{"formula": "HoRh₃C", "sg": "Pm-3m", "xc": "DFT-HSE06", "300 K thermoelectric power (TEP) without doping [uV/K]": -4, "600 K thermoelectric power (TEP) without doping [uV/K]": 4, "900 K thermoelectric power (TEP) without doping [uV/K]": 37}
{"formula": "YbRu₂P₂", "sg": "I4/mmm", "xc": "DFT-r2SCAN", "percent change in lattice parameter a per 1% change in volume": 0.22, "Δc/c (%) per 1% ΔV/V": 0.56}
{"formula": "Ba₂ZnUO₆", "sg": "Fm-3m", "case": "electrons", "xc": "r2SCAN + spin-orbit coupling", "remark": "The undoped crystal's own electrons and holes change the coefficient by 10 μV/K or more up to 10¹⁹ per cm³ at 900 K, and the second set's often at heavier doping and lower temperature too. Those values, of which some even have their sign reversed, hang on the gap, and on giving electrons and holes the same relaxation time. r2SCAN usually makes a gap too narrow. HSE06 gives these bands a gap of 3.27 eV; The electrons are so heavy that they may hop rather than move in bands, which the calculation assumes", "thermoelectric power at room temperature and a carrier density of 1e+18 cm⁻³ [uV/K]": -814, "thermoelectric power at room temperature and a carrier density of 1e+19 cm⁻³ [uV/K]": -615, "thermoelectric power at room temperature and a carrier density of 1e+20 cm⁻³ [uV/K]": -416, "thermoelectric power at room temperature and a carrier density of 1e+21 cm⁻³ [uV/K]": -212}
{"formula": "BaHfN₂", "sg": "P4/nmm", "xc": "DFT-r2SCAN", "electron Fröhlich parameter α_e": 1.42, "polaron binding energy E_pol (electron) [meV]": 67, "e⁻ polaron eff. mass [mₑ]": 0.51, "average longitudinal optical (LO) phonon energy [meV]": 47}
{"formula": "orthorhombic Sb₂Se₃", "sg": "Pnma", "case": "electrons", "xc": "HSE06 + spin-orbit coupling", "thermoelectric power at 900 K and a carrier density of 1e+18 cm⁻³ [uV/K]": -622, "thermoelectric power at 900 K and a carrier density of 1e+19 cm⁻³ [uV/K]": -427, "thermoelectric power at 900 K and a carrier density of 1e+20 cm⁻³ [uV/K]": -232, "thermoelectric power at 900 K and a carrier density of 1e+21 cm⁻³ [uV/K]": -73}
{"formula": "Ba₂FeAs₂O₆", "sg": "C2/m", "case": "at T = 300 K", "xc": "r2SCAN+U", "median free path ℓ of the phonons that carry heat [nm]": 16, "median velocity of the phonons responsible for heat conduction [km s⁻¹]": 2.3, "median phonon scattering time for heat-carrying modes [ps]": 4.8}
{"formula": "SrAgO₂", "sg": "C2/m", "case": "at T = 300 K", "xc": "DFT-r2SCAN", "lattice heat conductivity [W/mK]": 5.5, "lattice thermal conductivity κ_l in the absence of isotopic disorder [W/mK]": 5.6, "lattice contribution to the thermal conductivity with 100 nm grains [W/mK]": 4.0, "lattice thermal diffusivity [mm²/s]": 2.4, "C_V per unit volume [MJ/(m³ K)]": 2.32, "mode-heat-capacity-weighted average anharmonic linewidth as a percentage of frequency": 1.9}
{"formula": "CsGdSiS₄", "sg": "P2₁2₁2₁", "case": "at T = 300 K", "xc": "r2SCAN+rVV10", "cubic anharmonic force as a percentage of the harmonic force at classical thermal displacements": 17, "four-phonon share of heat-carrying phonon scattering in per cent": 10, "percentage of κ_lat carried by phonon coherences": 10}
{"formula": "ordered MgTe₀.₅Se₀.₅", "sg": "R3m", "xc": "r2SCAN+rVV10", "mean phonon frequency ⟨ω⟩ for Mg atoms [cm⁻¹]": 237, "mean phonon frequency ⟨ω⟩ for Te atoms [cm⁻¹]": 98, "mean phonon frequency ⟨ω⟩ for Se atoms [cm⁻¹]": 128}
{"formula": "MgInAlS4", "sg": "I-4", "xc": "DFT-r2SCAN", "remark": "signs depend on the cell's orientation", "r41^ion [pm/V]": -0.71, "r63^ion [pm/V]": -0.10, "r51^ion [pm/V]": -0.28, "r13^ion [pm/V]": 0.02}
{"formula": "BaV3O8", "sg": "P-1", "case": "at 300 K", "xc": "r2SCAN+U", "lattice thermal conductivity along the a axis [W/mK]": 3.0, "b-axis lattice thermal conductivity [W/mK]": 2.8, "lattice thermal conductivity along the c axis [W/mK]": 1.8}
{"formula": "Rb₂P₂S₆", "sg": "Immm", "xc": "DFT-HSE06", "optical permittivity ε_opt": 3.70, "refractive index n": 1.92, "optical birefringence": 0.218, "below-gap reflectance": 0.100, "optical polarizability [Å³ per formula unit]": 30.2}
{"formula": "SrAg₂SiSe₂S₂", "sg": "C2", "xc": "HSE06 + spin-orbit coupling", "900 K thermoelectric power (TEP) without doping [uV/K]": -158}
{"formula": "CuRuF₅", "sg": "Imm2", "xc": "DFT-r2SCAN", "remark": "has imaginary modes; without LO-TO splitting", "highest optical phonon frequency at Γ [cm⁻¹]": 611}
{"formula": "scheelite-type EuMoO₄", "case": "at T = 300 K", "xc": "DFT-r2SCAN", "lattice thermal conductivity along the a axis [W/mK]": 3.4, "b-axis lattice thermal conductivity [W/mK]": 3.4, "lattice thermal conductivity along the c axis [W/mK]": 3.1}
{"formula": "α-KHF₂", "case": "holes", "xc": "r2SCAN + spin-orbit coupling", "remark": "The holes are so heavy that they may hop rather than move in bands, which the calculation assumes", "thermoelectric power at 900 K and a carrier density of 1e+18 cm⁻³ [uV/K]": 941, "thermoelectric power at 900 K and a carrier density of 1e+19 cm⁻³ [uV/K]": 743, "thermoelectric power at 900 K and a carrier density of 1e+20 cm⁻³ [uV/K]": 544, "thermoelectric power at 900 K and a carrier density of 1e+21 cm⁻³ [uV/K]": 346}
{"formula": "ordered Ba₁.₅Ca₀.₅Ge", "sg": "Ibam", "xc": "HSE06 + spin-orbit coupling", "thermoelectric power of the undoped crystal at room temperature with density-of-states scattering [uV/K]": -364, "thermoelectric power of the undoped crystal at 600 K with density-of-states scattering [uV/K]": -236, "thermoelectric power of the undoped crystal at 900 K with density-of-states scattering [uV/K]": -175}
{"formula": "ordered Hg₀.₅Zn₀.₅S", "sg": "I-42d", "xc": "DFT-r2SCAN", "mean phonon frequency ⟨ω⟩ for Hg atoms [cm⁻¹]": 58, "mean phonon frequency ⟨ω⟩ for Zn atoms [cm⁻¹]": 145, "mean phonon frequency ⟨ω⟩ for S atoms [cm⁻¹]": 256}
{"formula": "minyulite (KAl₂(PO₄)₂F·4H₂O)", "xc": "r2SCAN+rVV10", "mean phonon frequency ⟨ω⟩ for K atoms [cm⁻¹]": 124, "mean phonon frequency ⟨ω⟩ for Al atoms [cm⁻¹]": 435, "mean phonon frequency ⟨ω⟩ for H atoms [cm⁻¹]": 1705, "mean phonon frequency ⟨ω⟩ for P atoms [cm⁻¹]": 660, "mean phonon frequency ⟨ω⟩ for O atoms [cm⁻¹]": 507, "mean phonon frequency ⟨ω⟩ for F atoms [cm⁻¹]": 353}
{"formula": "CaAg2Se2", "sg": "P-3m1", "xc": "DFT-r2SCAN", "upper limit of the phonon spectrum [cm⁻¹]": 234, "highest LO phonon frequency at Γ [cm⁻¹]": 232, "average phonon wavenumber [cm⁻¹]": 111, "Debye characteristic temperature from the first moment of the phonon spectrum [K]": 213, "largest phonon DOS gap [cm⁻¹]": 0, "vibrational energy at 0 K [meV atom⁻¹]": 20.7}
{"formula": "AgAlTeSe", "sg": "Cc", "case": "electrons", "xc": "HSE06 + spin-orbit coupling", "maximum PF/τ at room temperature [×10¹⁰ W/(m K² s)]": 1.6, "maximum PF/τ at 600 K [×10¹⁰ W/(m K² s)]": 4.3, "maximum PF/τ at 900 K [×10¹⁰ W/(m K² s)]": 7.6}
{"formula": "Lu₃SnC", "sg": "Pm-3m", "xc": "PBEsol + spin-orbit coupling", "energy of the highest-frequency phonon mode [meV]": 68}
{"formula": "LaYO₃", "sg": "Imma", "case": "holes", "xc": "r2SCAN + spin-orbit coupling", "thermoelectric power at 600 K and a carrier density of 1e+18 cm⁻³ [uV/K]": 732, "thermoelectric power at 600 K and a carrier density of 1e+19 cm⁻³ [uV/K]": 534, "thermoelectric power at 600 K and a carrier density of 1e+20 cm⁻³ [uV/K]": 343, "thermoelectric power at 600 K and a carrier density of 1e+21 cm⁻³ [uV/K]": 182}
{"formula": "Ba₂PO₃N", "sg": "Pnma", "case": "holes", "xc": "r2SCAN + spin-orbit coupling", "thermoelectric power at 900 K and a carrier density of 1e+18 cm⁻³ [uV/K]": 773, "thermoelectric power at 900 K and a carrier density of 1e+19 cm⁻³ [uV/K]": 575, "thermoelectric power at 900 K and a carrier density of 1e+20 cm⁻³ [uV/K]": 377, "thermoelectric power at 900 K and a carrier density of 1e+21 cm⁻³ [uV/K]": 186}